HSE06 with spin–orbit coupling predicts that Ba3AlP3 (barium aluminum phosphide) [#64] has a undoped Seebeck coefficient (900 K) of -241 μV/K.
r²SCAN with spin–orbit coupling gives stannite Cu2ZnGeS4 [I-42m] (remark: The undoped crystal's own electrons and holes change the coefficient by 10 μV/K or more up to 10¹⁹ per cm³ at 900 K, and the second set's often at heavier doping and lower temperature too. Those values hang on the gap, and on giving electrons and holes the same relaxation time. r2SCAN usually makes a gap too narrow. HSE06 gives these bands a gap of 1.64 eV) a undoped Seebeck coefficient (a, 600 K) of -392 μV/K, a undoped Seebeck coefficient (a, 900 K) of -256 μV/K, a undoped Seebeck coefficient (c, 600 K) of -371 μV/K and a undoped Seebeck coefficient (c, 900 K) of -213 μV/K.
r²SCAN with spin–orbit coupling predicts that BaHfN2 [P4/nmm] has a undoped Seebeck coefficient (900 K) of -385 μV/K.
r²SCAN with spin–orbit coupling gives Mg4HgS5 (magnesium mercury sulfide) [#160] a undoped Seebeck coefficient (900 K) of -517 μV/K.